We ran DFT (r2SCAN) on Mg2HgZnSb4(001) (P21) and found that its surface energy is 0.37 J/m2.
When ordered SbBr2.5Cl0.5(-111) (P1) is calculated with r2SCAN+rVV10, the surface energy is 0.12 J/m2.
We ran DFT (r2SCAN) on MgTiRuS4(001) (Imma) (remark: perhaps lowered by a distortion) and found that its surface energy is 0.59 J/m2.
We ran DFT (r2SCAN) on the (021) surface of Hf2Ta6MoSn3 (Cccm) and found that its surface energy is 1.88 J/m2.